First-principles data

With DFT (LDA), we obtain for tin incorporated on the arsenic sublattice (site 3 of 3) in In6PAs5 (P2, no. 3) (1 of 10 replaced) (remark: doubtful) a substitution energy of 1.23 eV.
Calculations on CeZrO2S2 (R3m, no. 160) with SevenNet-l3i5+D3(BJ) (machine-learned potential) yield a c44 of 4.70 GPa and a Poisson's ratio (Hill) of 0.339.
Calculations on neutral interstitial antimony in Na3Sb (trisodium antimonide) (Cmcm, no. 63) (biaxially strained by -1.2% in the (11-20) plane, cell of 32 atoms) with DFT-PBEsol yield a maximum host-atom displacement of 2.677 Å.
With DFT (r2SCAN), we obtain for a RuCoPtNi(110) slab (P4mm, no. 99) (slab thickness = 5.6 Å) (remark: doubtful) a work function Φ of 4.99 eV.
With DFT-PBE, we obtain for a Bi2Te3-type indium sesquitelluride(11-20) slab (slab thickness = 8.6 Å) an ionization potential of 4.91 eV.
Calculations on platinum incorporated on the cobalt sublattice in FeCoNi (I4mm, no. 107) (1 of 9 replaced) with DFT-PBEsol yield an electronic DOS in a window of about ±0.4 eV centered on the Fermi energy of 1.091 states/eV per atom, a spin polarisation in the vicinity of the Fermi level of -49.60 %, a cell spin magnetic moment of 42.2 μ_B and a maximum spin magnetic moment on a single atom of 2.580 μ_B.
Calculations on a (010)-oriented surface of InSe (indium(II) selenide) (Pnnm, no. 58) (slab thickness = 22.2 Å) with HSEsol yield a calculated electronic band gap of 0.00 eV. In the lab, bulk InSe (γ, R3m) shows a band gap of 1.29 eV.
Calculations on a Pb3SSeTe(11-20) slab (P3m1, no. 156) (slab thickness = 8.9 Å) with hybrid DFT (HSE06) yield an ionization potential of 5.18 eV.
With DFT-PBE, we obtain for Ni substituting for Pt (next to 8 Fe, 2 Pd and 2 Pt) in Fe4Pt3Pd (Cmmm) (16.7% Ni) an electronic DOS in a window of about ±0.4 eV centered on the Fermi energy of 0.765 states/eV per atom, a spin polarisation in the vicinity of the Fermi level of -47.71 %, a cell spin magnetic moment of 26.34 μ_B and a maximum spin magnetic moment on a single atom of 2.905 μ_B.
Calculations on ordered Na0.5Li0.5GeSiN3 (Cm, no. 8) with DFT (LDA) yield an atomic volume of 10.9 Å3/atom.
Calculations on a CdAl2(100) slab (Immm, no. 71) (slab thickness = 13.0 Å) with RPBE (remark: doubtful) yield an electronic DOS in a window of about ±0.2 eV centered on the Fermi energy of 0.394 states/eV per atom.
With DFT (r2SCAN), we obtain for a neutral missing copper atom in AgCuIn4 (I422, no. 97) (24-atom simulation cell, with respect to the elemental phases) an E_form of 0.24 eV.
With DFT (LDA), we obtain for B3N2P (Cm) an electronic DOS in a window of about ±0.2 eV centered on the Fermi energy of 0.215 states/eV per atom.
Calculations on monoclinic lanthanum orthotantalate with HSE06@PBE yield a calculated largest E_g near the Fermi energy of 5.419 eV and a calculated highest occupied to lowest unoccupied eigenvalue gap of 5.419 eV.
With DFT (LDA), we obtain for a neutral missing palladium atom (6-fold site) in SrPd5 (P6/mmm, no. 191) (36-atom supercell) a mean outward displacement of first-shell atoms from the defect site of -0.068 Å and a maximum host-atom displacement of 0.155 Å.
Calculations on scandium incorporated on the niobium sublattice in a sheet of NbWS4 (1 of 6 replaced) with DFT-PBEsol yield a work function Φ of 5.96 eV.
With DFT-PBE, we obtain for ordered Zr0.5Ti0.5Si2 (F222, no. 22) an atomic volume of 15.5 Å3/atom.
Calculations on a neutral vanadium antisite on the iridium site (site 1 of 2) in VIr3 (I4/mmm, no. 139) (32-atom host supercell, Ir-rich regime) with DFT-PBE (remark: doubtful: it includes the strain energy of another functional's geometry) yield an E_form of 1.28 eV.
Calculations on a neutral missing carbon atom (site 2 of 3) in moissanite-6H (carborundum) (48-atom host supercell, C-rich regime) with DFT-PBEsol yield an E_form of 3.98 eV.
With DFT-PBEsol, we obtain for a neutral oxygen interstitial defect in ordered Sc0.75Al0.25N (Pm-3m, no. 221) (32-atom supercell) (remark: doubtful: the moment doesn't fit the electron count, so bands are partly filled on this k-mesh) a calculated largest E_g near the Fermi energy of 0.348 eV and a calculated highest occupied to lowest unoccupied eigenvalue gap of 0.000 eV.
Calculations on a GeSi2N4(001) slab (P21/m, no. 11) (slab thickness = 13.6 Å) with PET-MAD-S 1.6 (machine-learned potential) yield a specific surface energy of 2.45 J m-2.
With DFT (LDA), we obtain for a neutral In vacancy in CuAu-ordered InGaSb2 (P-4m2) (32-atom cell) (remark: doubtful) a cell spin magnetic moment of 0.346 μ_B and a maximum spin magnetic moment on a single atom of 0.040 μ_B.
With DFT-PBE, we obtain for a (001)-oriented surface of Cu (copper) (slab thickness = 21.7 Å) an electronic DOS in a window of about ±0.2 eV centered on the Fermi energy of 0.303 states/eV per atom.
With SevenNet-0 (machine-learned potential), we obtain for a Hf2TiCN2(11-20) slab (P3m1, no. 156) (slab thickness = 4.7 Å) a specific surface energy of 2.70 J m-2.